Calculations on Cu on Sn's site in rutile SnO2 [P42/mnm] (in its lowest form at each charge) with DD-r2SCAN (remark: the spin is unsure; the supercell may bias an open shell's anisotropy; not checked against measurements) yield a slope of the formation energy with tensile biaxial strain in the (001) plane (charge 0) of 68 meV/% and a slope of the formation energy with tensile strain under uniaxial stress along [100] (charge 0) of 14 meV/%.
With r2SCAN+rVV10, we obtain for NH3 adsorbed on Si(100)-(2×1), with one NH2 and one H on each dimer, and every NH2 on the same side of the row (coverage 0.85 per nm², intact) (remark: not checked against measurements) an adsorption energy (negative if bound) of -0.41 eV.
Calculations on the gas-phase dissociative electron attachment e⁻ + TiCl(OH)3 → TiCl(OH)2 + OH⁻ with r2SCAN-D4//ωB97X-D3(BJ) (remark: not checked against measurements) yield a thermochemical threshold energy at 0 K of 3.02 eV.
With HSE06, we obtain for a stack of HfO2 on GaN(0001) (interface 2, between N-face (0001̄) GaN and HfO₂) (remark: one small model of the interface; this method missed its lab check) a valence band offset (VBM of GaN less that of amorphous HfO2) of 0.69 eV and a conduction band offset (CBM of amorphous HfO2 less that of GaN) of 1.65 eV.
Calculations on thermal ALD of Rh on Rh(111) using Rh(hfac)(CO)₂ followed by N₂O (doses: 10 Pa for 2 s then 100 Pa for 10 s, with 5 s purges, hfac: hexafluoroacetylacetonate) with a mean-field microkinetic model on r2SCAN+rVV10//rev-vdW-DF2 (worse than guessing on published processes) (remark: this model missed its lab check; the model has no sink for the precursor's carbon, so any that stays limits growth; no sign that the precursor is stable; the slab's lower magnetic state isn't used) yield a highest temperature of the ALD window (scanned from 50 to 400 °C) of 400 °C.
With r2SCAN+rVV10, we obtain for Y-doped, O-deficient tetragonal ZrO₂ (P42/nmc) with Y on 6.25% of cation sites and compensating vacancies on 1.56% of O sites (epitaxial constraint: polar phase (111), biaxial strain -3%, orientation of lowest energy for this phase, 1 SQS, Zr₃₀Y₂O₆₃) (remark: this method missed its lab check; the tetragonal cell is distorted, and is tetragonal only on average) a mean static permittivity (at fixed strain) of 40.1, a static permittivity normal to the film (at fixed strain, with its fourfold axis at about 55° to the film's normal) of 54.9, a lowest principal static permittivity (at fixed strain) of 19.5, a middle principal static permittivity (at fixed strain) of 30.8 and a highest principal static permittivity (at fixed strain) of 70.1.
Calculations on the WF₃ + Cl channel of gas-phase WF₃Cl dissociation with PBE0-D3(BJ)//ωB97X-D3(BJ) (remark: not checked against measurements; a ground state's spin is unsure) yield a bond dissociation energy at 0 K of 3.71 eV.
Calculations on the reaction Mo(CO)6 → MoC6O6(NH2)* (in which the surface's Si-N bond parts, with what it took from the surface in brackets) at a full inhibitor layer of butyltrihydroxysilane (bound by Si(nBu)(OH)3 + NH2* → SiC4H11O3* + NH3; 3.4 per nm²), less one molecule per cell, on amorphous Si₃N₄, surface groups: 4.3 NH₂/nm² + 4.3 NH/nm² (lateral cell area: 1.16 nm²) with r2SCAN+rVV10 (remark: one patch of a glass that a learned potential made; the reference layer relaxed to a lower form; the slab has a lower form) yield a reacting O-Si distance at the transition state of 1.84 Å, a reacting C-N distance at the transition state of 1.41 Å and a reacting Si-N distance at the transition state of 2.29 Å.